Simulation summary

[rev-vdW-DF2] substitutional Hf on one Al site 5.7 Å below the Al-terminated NiAl(100) surface: vertical offset of Hf above the highest atoms of the clean substrate = -5.67 angstrom, off-center displacement of Hf = 0.06 angstrom, nearest-neighbor Hf–Ni distance = 2.56 angstrom, nearest-neighbor Hf–Al distance = 2.92 angstrom, Hf Bader charge = 1.31 e, maximum host-atom displacement = 0.13 angstrom